Simulation summary

crystal, symmetry, case, theory, remark, result
Sc2TiTe4, "Cmmm, no. 65", -, HSE12, -, magnetic moment 0.26 μ_B/atom
TaTiN2, P-62m, -, DFT (PBEsol), -, frequency of the lowest Γ-point optical mode (negative values denote imaginary frequencies) 159.6 cm^-1; phonon contribution to the basal-plane electrical resistivity at 300 K 19.32 μΩ-cm; e-ph resistivity at 300 K (I ∥ c) 49.75 μΩ-cm; electron-phonon coupling constant λ 0.426; electronic MFP λe (T = 300 K) 4.466 nm
Cs2AgI, "R3m, no. 160", -, MACE-MPA-0 (machine-learned potential), without LO-TO splitting, maximum zone-center phonon frequency (no LO-TO splitting) 62 cm^-1
TiIr2Au, "P4/mmm, no. 123", -, PET-OMAD-S (machine-learned potential), -, ΔHf -0.50 eV/atom
Ti3Mo2, "R-3m, no. 166", -, DFT (PBEsol), -, "near-Fermi-level density of states (DOS, window half-width ≈ 0.2 eV) 1.275 states/eV per atom"
Al4AsSb3, "P3m1, no. 156", "+3% uniaxial strain along [0001], other dimensions held", HSE06 hybrid DFT, -, calculated smallest valence-to-conduction band gap at the same k-point 0.870 eV
LaAuS2, Pnnm, -, r2SCAN meta-GGA, -, volume per atom 25.7 Å³ per atom
BeZn2CdSeTe3, Pm, at 2 GPa, HSE12, -, calculated band-gap energy 2.15 eV
ZrNb2ReS8, P3m1, -1.6% biaxial strain in the (0001) plane, HSE06+D3(BJ), doubtful, volume per atom 18.1 Å³ per atom
Ti4TaCo3, P4/mmm, -, HSE06 hybrid DFT, without LO-TO splitting, maximum zone-center phonon frequency (no LO-TO splitting) 325 cm^-1
LiLuS2, I41/amd, -, DD-r2SCANH, -, calculated band-gap energy 3.47 eV
PbCaF4, "P4/mmm, no. 123", -, PET-MAD-S 1.6+D3(BJ) (machine-learned potential), -, ΔHf -3.43 eV/atom
MgZn3S4, "P-4m2, no. 115", on the lattice of CdZn3S4, r2SCAN meta-GGA, -, frequency of the lowest Γ-point optical mode (negative values denote imaginary frequencies) 73.99 cm^-1; average electronic part of the relative permittivity 4.953; n∞ (orientational average) 2.225; extraordinary minus ordinary refractive index -0.021
CuInGe2O6, "R3, no. 146", -, SevenNet-0 (machine-learned potential), -, Hill shear modulus 63.12 GPa; Young's modulus (Voigt–Reuss–Hill average) 165.1 GPa; elastic stiffness coefficient c11 277.0 GPa; elastic stiffness coefficient c12 137.8 GPa; elastic stiffness coefficient c13 79.42 GPa; elastic stiffness coefficient c33 186.1 GPa
Ga2NP, "P-4m2, no. 115", -, GW (G₀W₀@r2SCAN), -, calculated smallest valence-to-conduction band gap at the same k-point 1.678 eV
W5MoN6, P3m1, -, HSE06 hybrid DFT, -, ΔHf 0.04 eV/atom
GaBiSSe3, "P1, no. 1", -, DFT-LDA, -, mh* (harmonic average over directions) 0.484 m_e
BeCdZn2S4, R3m, "+3% biaxial strain in the (0001) plane, other dimensions held", r2SCAN meta-GGA, -, low-frequency dielectric constant 10.0
Na3LuBrCl5, P1, -, HISS, -, calculated band-gap energy 6.85 eV
GaAl2As3, "P3m1, no. 156", +1.6% biaxial strain in the (11-20) plane, DFT-LDA, -, total energy per atom referenced to zero strain 5.384 meV/atom; average in-plane stress (tensile positive) 2.427 GPa
CaClI, "C2/m, no. 12", -3% uniaxial strain along [001], evGW0@r2SCAN, -, calculated band-gap energy 7.09 eV
YSc2GaN4, R3m, -, DFT (PBEsol), -, density ρ 5.512 g/cc; mean nearest-neighbor separation 2.233 angstrom; unit-cell edge length a 3.212 angstrom; c 30.81 angstrom; average Ga-site bond length (6 nearest neighbors) 2.191 angstrom
Ti3GaB, "Pm-3m, no. 221", -, optB88-vdW, -, ΔHf -0.42 eV/atom
VGaF6, "R-3, no. 148", +0.75% biaxial strain in the (0001) plane, SevenNet-l3i5 (machine-learned potential), -, frequency of the lowest Γ-point optical mode (negative values denote imaginary frequencies) 61.26 cm^-1